Computed values

slab model of the orthorhombic Pca21 HfO$_{2}$ (111) surface (free-standing, 5 cation layers), polar axis c, with 1 × (O replaced by N on the positive face and O replaced by F on the negative face) per 45 Å² cell / r2SCAN on r2SCAN+rVV10 geometries (remark: not checked against measurements) / surface energy per unit area (mean of both faces, relative to the crystal and free HF and NH3 and H2O at 0 K) 1.53 J/m2 / energy relative to the bulk monoclinic (P21/c) phase and free HF and NH3 and H2O at 0 K 491.0 meV per cation / bulk energy difference ΔE, parent phase minus monoclinic (P21/c) phase 61.7 meV per cation / energy change from the bare film (per pair of charges put on the faces, taking up HF and NH3 and giving off H2O, negative if favorable) 0.167 eV / vacuum level difference between the polar faces (positive minus negative) -0.38 eV
vacuum-separated ZrO$_{2}$ (100) slab containing 6 cation planes and constructed from the antipolar orthorhombic structure (space group Pbca), indexed on a 10.1 × 5.3 × 5.1 Å cell, at +3% biaxial strain, bare / HSE06 on r2SCAN+rVV10 geometries (remark: not checked against measurements; it may have no barrier to the lower form; only metastable) / surface energy per unit area (mean of both faces, relative to the equally strained crystal) 1.55 J/m2 / relative energy (unstrained monoclinic P21/c bulk taken as zero) 599.6 meV per cation / abs. face-to-face vacuum-level offset 0.00 eV
free-standing Hf$_{0.5}$Zr$_{0.5}$O$_{2}$ slab (parent phase: monoclinic P21/c, orientation: (100), cation layers: 6), Hf and Zr in alternate planes, in-plane lattice relaxed, with areas as cut, bare / one-shot HSE06 on r2SCAN+rVV10 orbitals and geometries (remark: not checked against measurements) / surface energy per unit area (mean of both faces) 1.71 J/m2 / energy with respect to the bulk monoclinic (P21/c) phase 488.2 meV per cation